At the r2SCAN level, chalcopyrite zinc silicon diphosphide shows a volume of 18.9 Å³/atom.